When the reaction SiHCl3(g) → SiCl3* + H* (dissociative adsorption) at two bonded surface atoms (bare Si and bare Si) on otherwise hydrogen-terminated Si(110) surface (1.25 nm² cell) is calculated with r2SCAN+rVV10, the length of the newly formed Si-Si bond in the product is 2.39 angstrom and the formed H-Si bond length in the final state (FS) is 1.49 angstrom.